- RbMgSbI6 in P312: MACE-MPA-0 (machine-learned potential) energy of formation -1.01 eV per atom
- MgCd4O5 in I4/m: SevenNet-0 (machine-learned potential) lowest optical phonon at the zone centre (negative if imaginary) 65.10 cm⁻¹
- SiGe5 in P63mc: HSE06 hybrid DFT (remark: doubtful: it includes the strain energy of another functional's geometry) energy of formation 0.03 eV per atom
- monoclinic K₃In₂I₅ in #12: r2SCAN meta-GGA energy of formation -1.34 eV per atom
- tetragonal ScPd₅Sb in #123: HSE06 hybrid DFT lowest optical phonon at the zone centre (negative if imaginary) 100.6 cm⁻¹
- hexagonal PdRuGe in #194: r2SCAN meta-GGA volume 14.3 Å³ per atom
- Li3In in Fm-3m, at 3 GPa: AM05 (remark: without LO-TO splitting) top optical phonon 424 cm⁻¹
- monoclinic SnSeTe in #12: PET-OMat-S (machine-learned potential) (remark: doubtful: it relaxed to a cell whose proportions differ from the given one's by over 8%) volume 32.0 Å³ per atom
- orthorhombic ZrPt₂In in #47: r2SCAN+SOC (remark: doubtful: it includes the strain energy of another functional's geometry) energy of formation -0.82 eV per atom
- rhombohedral MgAl₂TiO₆ in #146, -1.2% uniaxial strain along [0001]: HSE06 hybrid DFT lattice constant a 4.921 Å, lattice constant c 13.09 Å, density 4.031 g/cm³, mean distance to the nearest neighbour 1.882 Å, shortest distance from Ti to its first shell of neighbours 1.895 Å, longest distance from Ti to its first shell of neighbours 2.026 Å
- rhombohedral Nb₄Ru in #166: GGA-PBEsol volume 16.6 Å³ per atom
- tetragonal Ni₂Cu₂Al in #139: MS0 (remark: doubtful: it includes the strain energy of another functional's geometry) energy of formation -0.26 eV per atom
- rhombohedral ordered Mg₀.₅Cd₀.₅Se in #160, -2.4% uniaxial strain along [0001]: B3LYP theoretical band gap 2.65 eV
- hexagonal Cs₂Zn₂AsSb in #187: PET-OMat-S (machine-learned potential) volume 35.0 Å³ per atom
- hexagonal Cd₅Ag in #187: GGA-PBEsol (remark: doubtful) density of states within about 0.2 eV of the Fermi level 0.199 states/eV per atom
- Mg2CdZn3Se6 in P3m1: HISS theoretical band gap 2.73 eV
- rhombohedral Li₂MgZnN₂ in #160, +4.5% shear strain between [11-20] and [1-100]: PET-MAD-S 1.6+D3(BJ) (machine-learned potential) energy relative to the unstrained cell 6.285 meV/atom, shear stress 4.550 GPa
- cubic LuAl in #221: HSE06 hybrid DFT (remark: without LO-TO splitting) top optical phonon 233 cm⁻¹
- cubic CaMg₃Te₄ in #221: B1WC theoretical band gap 1.02 eV
- TiNb2Al9 in P-3m1: HSE06 hybrid DFT (remark: doubtful: it includes the strain energy of another functional's geometry) energy of mixing from TiAl3 and NbAl3 in the Pm-3m structure -5.237 meV/atom
- monoclinic K₂CaMg₂Te₄ in #12: MACE-MPA-0 (machine-learned potential) shear modulus (Hill average) 9.39 GPa, Young's modulus (Hill average) 23.99 GPa, Poisson's ratio (Hill average) 0.278, longitudinal speed of sound in a polycrystal 2.952 km/s, transverse speed of sound in a polycrystal 1.637 km/s, elastic Debye temperature 164.9 K
- Mo2N in Pmmn: DFT-LDA energy of formation -0.60 eV per atom [observed: Mo2N (phase not stated): formation enthalpy -19.5 kcal/mol (298.15 K, combustion calorimetry)]
- cubic Cu₇Si in #225: r2SCAN meta-GGA electron-phonon coupling constant λ 0.204, electrons' mean free path at 300 K 19.63 nm
- hexagonal CdYAl in #194: OFR2 density of states within about 0.2 eV of the Fermi level 0.660 states/eV per atom
- GaGeTe in C2/m, +1.5% uniaxial strain along [100]: rVV10 (remark: doubtful: it relaxed to a cell whose proportions differ from the given one's by over 8%) energy relative to the unstrained cell 1.433 meV/atom, uniaxial stress, positive in tension 1.043 GPa
- TaAu in P4/nmm, +2.4% uniaxial strain along [100]: PET-OMAD-S (machine-learned potential) volume 17.3 Å³ per atom
- BaZrSiO5 in C2/c: r2SCAN meta-GGA (remark: doubtful) hole mass (harmonic mean over directions) 2.113 m_e
- rhombohedral InGaO₃ in #161: r2SCAN meta-GGA (remark: without LO-TO splitting) top optical phonon 657 cm⁻¹
- monoclinic Pt₃TeS₅ in #8: r2SCAN+D3(BJ) (remark: without LO-TO splitting) top optical phonon 361 cm⁻¹
- tetragonal PtPdAgAl in #99: GGA-PBEsol elastic Debye temperature 308.3 K
- Ga7AlN5As3 in P3m1, -1.5% biaxial strain in the (0001) plane: r2SCAN meta-GGA lowest optical phonon at the zone centre (negative if imaginary) 54.83 cm⁻¹
- trigonal RbLiZnF₆ in #149: DFT-LDA (remark: doubtful: it includes the strain energy of another functional's geometry) energy of formation -2.14 eV per atom